## ordered HfTe₀.₇₅Se₁.₂₅, free-standing 2D crystal
DFT-LDA results
remark: doubtful: it includes the strain energy of another functional's geometry
mixing enthalpy ΔH_mix with respect to HfSe₂ and HfTe₂ in the same 2D structure: 5.151 meV atom⁻¹